Fd-3m ZnGa2O4(111) on P-3m1 Cs2PtC2(10-10); r2SCAN+rVV10 with HSE06 band edges; valence offset (film less substrate): -1.92 eV; conduction offset (film less substrate): 0.981 eV
LaP(100) on top of Ag2SiS3(001); r2SCAN+rVV10 with HSE06 band edges; valence offset (film less substrate): 1.08 eV; conduction offset (film less substrate): -1.36 eV
MgSiAs2(100) on top of Cu2O(111); r2SCAN+rVV10 with HSE06 band edges; valence offset (film less substrate): 0.423 eV; conduction offset (film less substrate): 0.228 eV
SrF2(110) on top of Gd3BiO3(100), coincidence cell 2; r2SCAN+rVV10 with HSE06 band edges (remark: 4f levels left out); valence offset (film less substrate): -7.41 eV; conduction offset (film less substrate): 1.04 eV
Pmc21 AlGaN2(100) [wurtzite (11-20)] on I41/amd HfSiO4(110); r2SCAN+rVV10 with HSE06 band edges; valence offset (film less substrate): 2.24 eV; conduction offset (film less substrate): -0.660 eV
KF(100) on top of Y2MoO6(100); r2SCAN+rVV10 with HSE06 band edges; valence offset (film less substrate): -3.31 eV; conduction offset (film less substrate): 1.76 eV
trigonal Si3N4(10-10) on top of NaLuS2(10-14); r2SCAN+rVV10 with HSE06 band edges; valence offset (film less substrate): -0.592 eV; conduction offset (film less substrate): 2.30 eV
SnSe(100) (Pnma) on top of La4Ti3O12(0001); r2SCAN+rVV10 with HSE06 band edges; valence offset (film less substrate): 2.38 eV; conduction offset (film less substrate): -1.14 eV
SrO(100) on top of Sc2S3(001); r2SCAN+rVV10 with HSE06 band edges; valence offset (film less substrate): -1.07 eV; conduction offset (film less substrate): 1.77 eV
Ca2Si(011) on top of CuGaS2(110); r2SCAN+rVV10 with HSE06 band edges; valence offset (film less substrate): 0.976 eV; conduction offset (film less substrate): -0.532 eV
CaMoO4(101) on top of SrN6(113); r2SCAN+rVV10 with HSE06 band edges; valence offset (film less substrate): -1.05 eV; conduction offset (film less substrate): -1.15 eV
Si(110) on top of HfSiO4(110), coincidence cell 2; r2SCAN+rVV10 with HSE06 band edges; valence offset (film less substrate): 5.21 eV; conduction offset (film less substrate): -0.960 eV